| Compound | Space group | Case | Theory | Result |
|---|---|---|---|---|
| CaNiGa2 (1 3 0) | No. 63 | spin polarisation off | r2SCAN | γ_surf 1.05 J m-2 |
| Cs4TlPb2BiF12 | No. 2 | - | PBE0 | calculated band-gap energy 4.64 eV |
| Ni6VO8 | No. 225 | - | r2SCAN+U | mean atomic volume 9.7 Å³/atom |
| Sc5Hf3Hg3B12N | P3m1 | - | r2SCAN | mass density 8.64 g/cm³; formation energy ΔEcp relative to the most competing phases 39 meV per atom; E_coh per atom 5.93 eV atom⁻¹; electronic DOS g(EF) 0.23 per eV per atom |